Calculated properties

With r²SCAN, we obtain for Co_Si at the (131) twin boundary in C54 TiSi2 (one solute atom per 0.73 nm², with a the shortest axis and c the longest) (remark: not checked against measurements) a segregation energy from a substitutional site in bulk TiSi2 (negative if bound) (most stable site) of -1.22 eV.
With GGA-PBEsol, we obtain for carbon atoms inserted at random interstitial positions in rhodium silicide in Pnma (6.0 per 100 lattice sites) (remark: the interstitials may not be on their most stable site; a cell changed shape, which a film might not allow) a density of 7.73 g/cm³ and a volume change from the perfect crystal with as many sites (uncertain by 0.5 points or more) of 5.2 %.
With harmonic transition-state theory on optB88-vdW//rev-vdW-DF2, we obtain for the dissociation of SiHCl3* into SiHCl2* and Cl* on the Si-terminated (112) surface of tetragonal WSi2 precovered with 14.5 Si/nm² (1.24 nm² cell) (remark: the same calculation in rev-vdW-DF2 missed its lab check on clean surfaces' barriers; an adsorbed state may be short-lived; the search may have missed a lower arrangement of the layer; the saddle is mainly another motion than the bond's breaking) a log10 of the forward rate constant in s⁻¹ (200 °C) of 8.3, a log10 of the forward rate constant in s⁻¹ (300 °C) of 9.0 and a log10 of the forward rate constant in s⁻¹ (400 °C) of 9.5.
Calculations on Ag_i migration in rutile stannic oxide in P42/mnm (path: the lowest for long-range travel along one line, charge +2) with GGA-PBEsol (remark: the supercell may bias an open shell's anisotropy; not checked against measurements) yield a slope of the migration barrier with tensile biaxial strain in the (001) plane of 0 meV/% and a slope of the migration barrier with tensile strain under uniaxial stress along [100] of 0 meV/%.
With HSE06 on r²SCAN geometries, we obtain for an O vacancy holding one H (charge 0; as H on metal; the missing O was bonded to 1 Ga and 3 Zn; nearest metals Ga at 2.0 Å, Zn at 2.0 Å, Zn at 2.5 Å, Zn at 2.5 Å and Zn at 2.8 Å) in gallium zinc oxide (amorphous, 1 Ga per 2 Zn) (remark: not checked against measurements; a learned potential made the glass; this form is never the stable one in HSE06) a standard deviation of the whole ESR pattern from In, Ga and H hyperfine splittings of 1.7 mT, a standard deviation of the whole ESR pattern from In, Ga and H hyperfine splittings (without the nucleus that adds most) of 0.8 mT and a participation ratio of the spin (as a share of a cell of about 160 atoms) of 0.036.
With r²SCAN on r²SCAN+rVV10 geometries, we obtain for a C atom (bonded to 3 H and N; one of 3 alike) of intact adsorbed NMe3 on F-terminated m-HfO2(-111) (18.3 F nm⁻²) (coverage 0.76 per nm²) (remark: the surface is metastable, as it has a lower form; a bond of the surface opens) a Bader charge of C (ground state) of 0.27 e, a Bader charge of C (with the core hole, counting its charge) of -0.81 e, an adsorbate's gain of Bader electrons with the core hole (which overstates the charge transfer) of 0.11 and a range of the initial-state C 1s shifts over the like atoms (highest less lowest) of 0.16 eV.
With HSE06 on r²SCAN geometries, we obtain for a Zn atom (bonded to 4 O; 2.59 Å from the defect) at interstitial H (charge +1; as a hydroxyl; nearest metals Zn at 2.3 Å, Zn at 2.4 Å, Zn at 2.6 Å, Zn at 2.6 Å and Zn at 2.6 Å) in indium zinc oxide (amorphous, 1 In per 2 Zn) (remark: such values missed their lab check; a learned potential made the glass) a quadrupole coupling C_Q of ⁶⁷Zn of 25.4 MHz.
Calculations on a freestanding (111)-oriented monoclinic Hf0.5Zr0.5O2 (P21/c) thin film with a thickness of 5 cation layers (Hf and Zr in alternate planes, with 3 HCl taken up on each face per 49 Å² cell) with r²SCAN+rVV10 (remark: not checked against measurements) yield a spacing between cation layers 1 and 2 (counted from the surface, mean of both faces) of 2.844 Å and a spacing between cation layers 2 and 3 (counted from the surface, mean of both faces) of 2.838 Å.
With r²SCAN, we obtain for the B–N complex (B_Ga–N_i) in wurtzite gallium(III) nitride in P63mc (charge +3, Cs symmetry, local vibrational mode: the 7th highest of 13, mostly of atoms other than the defect's N and B, in a phonon gap) a share of the mode's kinetic energy (on an N 1.46 Å from the defect's B) of 0.50, a share of the mode's kinetic energy (on an N 1.32 Å from the defect's N, the higher in share of 2 such) of 0.11, a share of the mode's kinetic energy (on the defect's N) of 0.09, a share of the mode's kinetic energy (on an N 1.45 Å from the defect's B) of 0.07 and a share of the mode's kinetic energy (on an N 1.32 Å from the defect's N, the lower in share of 2 such) of 0.03.
Calculations on a C atom (in C10H10O3Sc; bonded to H, 2 C and Sc; C-C 1.41 to 1.42 Å, C-Sc 2.45 Å; one of 5 alike) of the adsorbed product of the step O-Sc(C5H5)2* + O3 → O-Sc(C5H5)(C5H5O3)* (earlier: ScCp3 binds at O-H and loses Cp as CpH) on low-cristobalite SiO2 (101) facet terminated by single silanols at 4.9/nm² (coverage 0.61 per nm²) with PBEsol ΔSCF on r²SCAN+rVV10 geometries (remark: its lab check passed, but had no case like this; the product may have lower forms) yield a core-level C 1s binding energy (from the vacuum level of the adsorbate-free surface, calibrated to one measured line) of 289.83 eV.
Calculations on the protonolysis reaction WCl6(g) + HBr(g) → WBrCl5(g) + HCl(g) with PBE0-D3(BJ)//ωB97X-D3(BJ) (remark: the same calculation in ωB97M-V missed its lab check on transition metals' reaction enthalpies) yield a reaction enthalpy at 298 K of -1.1 kJ/mol.
With B3LYP-D4/C-PCM with 12 explicit outer waters, we obtain for MoO3(C6H5O3)(OH)²⁻ (aq) (octahedral, singlet, ligand bound by 1 carbonyl O and 1 phenolic O; ligand, in any protonation state: maltolate) a mean bond length from Mo to the ligand's phenolic O of 2.153 Å, a mean bond length from Mo to the ligand's carbonyl O of 2.311 Å, a mean bond length from Mo to oxo of 1.763 Å, a mean bond length from Mo to hydroxide of 2.118 Å, a number of hydrogen bonds donated to the outer waters of 1 and a number of hydrogen bonds accepted from the outer waters of 8.
Calculations on the AlH(CH3)2 adsorbate on the Al termination of θ-CuAl2(001) with an existing chlorine adlayer of 9.6 atoms nm⁻² (1.46 nm² cell) with rev-vdW-DF2 (remark: this method missed its lab check on clean surfaces; the surface itself rearranges; the layer rearranges into a higher form than its reference, and a lower one may exist; the layer has a lower arrangement that the search missed; may include a further rebuilding of the surface) yield an adsorption energy (negative if bound) of -1.20 eV.
Calculations on the intermediate in the aqueous oxidation of the Ge-Ge bond of Ge(OGeH3)3-GeH3 (a cluster model of germanium under its native oxide) by HO2⁻ (3 further explicit waters, etchant at 1 mol/L, multistep oxidation; at this point: adduct) with ωB97M-V/SMD//B3LYP-D4 yield a Ge-Ge Wiberg bond order (bond to the leaving group) of 0.87, an intrinsic atomic orbital charge on the central Ge of 1.29 e and an intrinsic atomic orbital charge on the leaving Ge of 0.22 e.
Calculations on the O–Te complex (O_As–Te_As) in zinc-blende gallium(III) arsenide in F-43m (charge +1, spin 1/2, about C1 symmetry, nucleus: As with 4 Ga at 2.42 to 2.46 Å, 2.46 Å from the atom with the most spin) with HSE06 (remark: this charge is never the stable one) yield a quadrupole coupling eQVzz/h of ⁷⁵As of -17.4 MHz, a field-gradient asymmetry η of 0.44, a net spin on the atom (in its Voronoi cell) of 0.055 electrons, a net s spin on the atom (in its PAW sphere) of 0.004 electrons, a net p spin on the atom (in its PAW sphere) of 0.021 electrons and a net d spin on the atom (in its PAW sphere) of 0.002 electrons.
With rev-vdW-DF2, we obtain for atomic H on the (0001) facet of Ru precovered with 1.9 N,N′-dimethylacetamidinate ligands per square nanometre (1.59 nm² cell, Me-amd: N,N'-dimethylacetamidinate) (remark: this method missed its lab check on clean surfaces) a formation energy (against H2(g)) of -0.53 eV.
With PBEsol ΔSCF on r²SCAN+rVV10 geometries, we obtain for a surface Ta atom (bonded to 3 N, and to Si and Cl of the adsorbate; level with the adsorbate-free surface's top heavy atom) beside reacted SiMe3Cl (split into C2H6Si (on Ta), CH3 (on Ta) and Cl (on Ta)) on bare θ-TaN(0001), ending in Ta (coverage 1.12 per nm²) (remark: its lab check passed, but had no case like this; the surface is metastable, as it has a lower form; its calibration, in a metal, may not carry over; other products may be lower) a core-level Ta 4f7/2 binding energy (from the Fermi level, calibrated to one measured line) of 22.64 eV.
With PBEsol on HSE06 geometries, we obtain for the Hf–Y complex (Hf_Zr–Y_Zr) in m-zirconium oxide (charge +1, spin 1, about C1 symmetry, nucleus: O with 3 Zr at 2.07 to 2.17 Å, 2.67 Å from the atom with the most spin) an isotropic ¹⁷O hyperfine coupling a of -3.47 MHz, an axial ¹⁷O hyperfine coupling b (A∥ = a + 2b) of -7.08 MHz, a quadrupole coupling eQVzz/h of ¹⁷O of 1.06 MHz and a net spin on the atom (in its Voronoi cell) of 0.092 electrons.
Calculations on a Ta atom (in Cl4Ta; bonded to 4 Cl, and to 4 Al of the surface) of the adsorbed product of the step TaCl5 → TaCl4* + Cl* on bare (111)-oriented aluminum surface (coverage 0.91 per nm²) with r²SCAN ΔSCF on r²SCAN+rVV10 geometries (remark: its lab check passed, but had no case like this; its calibration, in a metal, may not carry over; the product may have lower forms; less sure for a transition metal in a compound) yield a core-level Ta 4f7/2 binding energy (from the Fermi level, calibrated to one measured line) of 23.86 eV.
With r²SCAN+rVV10, we obtain for the etch step (*Ge)(*GeH)(*Si)Si(OH) + HCl(g) → (*GeH)(*Si)SiCl(OH) + *GeH (HCl breaking the Si-Ge back bond) on (100)-oriented Si0.5Ge0.5 with every surface dimer passivated as Si–OH and Ge–H, on alternate sides of the dimer row (at the Si that starts bonded to O at 1.66, Si at 2.36, Ge at 2.39 and Ge at 2.47 Å, whose 2.39 Å bond breaks, 1.22 nm² cell) (remark: one random arrangement of the alloy) a zero-point correction to the adsorption energy before reaction of 0.06 eV and a zero-point correction to the reaction energy (from the separated reactants to the product) of 0.06 eV.
With HSE06, we obtain for B in an interstitial position (B_i) in wurtzite beryllia in P63mc (in the lowest form on its migration path) (remark: depends on the cell's size; not checked against measurements) a relaxation volume (charge +3, Fermi level at the valence band top) of 5.9 Å³ and a relaxation volume (charge +3, Fermi level at the conduction band bottom) of 29.9 Å³.
With HSE06-D3(BJ)//r²SCAN+rVV10, we obtain for the reaction Ge-H* + AlMe3 → Ge-AlMe2* + CH4 (ligand exchange on a hydrogen-ended surface) on Ge(111):H with one H bonded to each outermost Ge (1.25 nm² cell) (remark: not checked against measurements) an activation barrier (from the adsorbed state) of 0.86 eV, a transition-state energy (relative to the separated reactants) of 0.26 eV, a reverse barrier (from the adsorbed products) of 1.54 eV and an overall barrier (largest rise from any state to a later one, desorption included) of 0.86 eV.
With harmonic transition-state theory on r²SCAN+rVV10//rev-vdW-DF2, we obtain for transfer of the Cp ring from adsorbed Al(N(CH3)2)2(Cp) to the Al-terminated Ni2Al3(10-11) surface, leaving Al(N(CH3)2)2* (remark: the same calculation in rev-vdW-DF2 missed its lab check on barriers) a log10 of the backward rate constant in s⁻¹ (300 °C, per site at unit coverages) of 5.3 and a log10 of the reaction probability per collision from the gas (300 °C) of 0.0.
Calculations on the Nb(CH3)3Cl2···HCOOH precursor complex on the gas-phase protolysis pathway to Nb(HCOO)(CH3)2Cl2 + CH4 (singlet) with ωB97X-D3(BJ) yield a Nb-C distance (bond that the reaction breaks) of 2.14 Å, a Nb-C Mayer bond order (bond that the reaction breaks) of 1.13, a H-O distance (bond that the reaction breaks) of 0.99 Å, a H-O Mayer bond order (bond that the reaction breaks) of 0.89, a Nb-O distance (bond that the reaction forms) of 2.56 Å and a Nb-O Mayer bond order (bond that the reaction forms) of 0.18.
With LAK on r²SCAN geometries, we obtain for an O atom (bonded to 4 Zn; 3.55 Å from the defect) at an O vacancy with one H 2.7 Å away (charge -1; as H on metal; the missing O was bonded to 4 Zn; the metals nearest to the vacant site are Zn at 1.6 Å, Zn at 1.7 Å, Zn at 1.7 Å, Zn at 2.8 Å and Zn at 3.1 Å) in indium zinc oxide (amorphous, 1 In per 5 Zn) (remark: such values missed their lab check; a learned potential made the glass; metals trap two of the electrons, and in HSE06 such forms are almost never as stable as charge +1) a quadrupole coupling C_Q of ¹⁷O of 1.28 MHz.
Calculations on gaseous SiMe3(NCO) (name: (isocyanato)trimethylsilane) with binary-encounter-Bethe (BEB) theory on G0W0 levels//ωB97X-D3(BJ) (remark: not checked against measurements) yield a total electron-impact ionization cross section at 100 eV of 16.7 Å², a total electron-impact ionization cross section at 200 eV of 13.4 Å², a total electron-impact ionization cross section at 500 eV of 7.87 Å² and a total electron-impact ionization cross section at 1000 eV of 4.78 Å².
With LAK on r²SCAN geometries, we obtain for an In atom (bonded to 6 O; 2.71 Å from the defect) at interstitial H (charge +1; as a hydroxyl; nearest metals In at 2.5 Å, In at 2.6 Å, Ga at 2.6 Å, Zn at 2.7 Å and In at 2.7 Å) in amorphous indium gallium zinc oxide with an atomic ratio of In:Ga:Zn = 2:1:3 (remark: such values missed their lab check, which had only other elements; a learned potential made the glass) a quadrupole coupling C_Q of ¹¹⁵In of 208 MHz.
With PBEsol on HSE06 geometries, we obtain for the N–S complex (N_C–S_C) in carbon in Fd-3m (charge +2, spin 1/2, about C3v symmetry, nucleus: C with 3 C at 1.52 to 1.53 Å and 1 S at 1.68 Å, 2.95 Å from the atom with the most spin, mean of 3 alike) an isotropic ¹³C hyperfine coupling a of -4.26 MHz, an axial ¹³C hyperfine coupling b (A∥ = a + 2b) of 1.57 MHz and a net spin on the atom (in its Voronoi cell) of 0.012 electrons.
With r²SCAN, we obtain for one extra W atom in molybdenum phosphide in P-6m2 (having taken the site of one Mo, which it pushed off) a Bader charge of W of 0.92 e, a magnetic moment of W of 0 μB, a relaxation volume of 25.5 Å³, a shortest W-P distance of 2.42 Å and a shortest W-Mo distance of 2.87 Å.
Calculations on a Ga atom (bonded to 4 O and 1 H; to 4 O without the defect; 1.80 Å from the defect) at an O vacancy with two H 4.0 and 5.8 Å away (charge +2; as one H on metal and a hydroxyl; the missing O was bonded to 3 Ga; the metals nearest to the vacant site are Ga at 2.1 Å, Ga at 2.2 Å, Ga at 2.6 Å, Ga at 2.8 Å and Ga at 3.0 Å) in indium gallium oxide (amorphous, 1 In per 5 Ga) with LAK on r²SCAN geometries (remark: such values missed their lab check; a learned potential made the glass; includes a lasting rearrangement of the glass) yield a quadrupole coupling C_Q of ⁷¹Ga of -17.1 MHz.
With r²SCAN, we obtain for GaAlAs2 (P-4m2) with Mg on 12.5% of the Al sites (1.4×10²¹ cm⁻³) (ordered alloy, periodic array of neutral dopants, at the undoped r2SCAN lattice, no spin-orbit coupling) (remark: the same calculation in HSE06 missed its lab check) a rise of the absorption edge of 0.300 eV, an optical effective mass of the holes of 0.550 m_e and a unscreened plasma energy of 1.85 eV.
With r²SCAN+rVV10 with HSE06 band edges, we obtain for substitutional Cl on the Se site (Cl_Se) in ordered Mg0.5Zn0.5Se in P-4m2 (an ordered alloy) (remark: this method missed its lab check) a highest stable charge of 1 e and a lowest stable charge of 0.00 e.